DFT results

Compound	Symmetry	Case	Method	Remark	Result
trigonal Ba$_{2}$SrSn$_{3}$O$_{9}$	P$\bar{3}$m1	-	DFT (LDA)	doubtful	hole effective mass (harmonic mean over directions) 0.955 m_0
3R-MoSSe	R3m	-	DFT (r2SCAN)	-	hole effective mass (harmonic mean over directions) 0.734 m_0
2H-MoTe2	P63/mmc	sheet, 1 layer	r2SCAN+rVV10	-	hole effective mass (harmonic mean over directions) 0.628 m_0
rhombohedral Na$_{3}$SbSe$_{3}$S	R3m	-	DFT-PBE	-	hole effective mass (harmonic mean over directions) 0.783 m_0; VRH shear modulus G 6.16 GPa; VRH-averaged elastic modulus E 16.57 GPa; maximum zone-centre vibrational frequency of the computational cell 355.6 cm⁻¹; energy of mixing ΔE$_{mix}$ (reference states: Na$_{3}$SbS$_{4}$ and Na$_{3}$SbSe$_{4}$, both in space group I$\bar{4}$3m) -2.309 meV/atom; Poisson's ratio (Hill) 0.346